| crystal | system | method | substitution energy E_sub [eV] |
|---|---|---|---|
| D03 Fe3Si | substitutional Al on the Fe site (next to 8 Fe), substitution level 1/24 | PBEsol | -0.5 |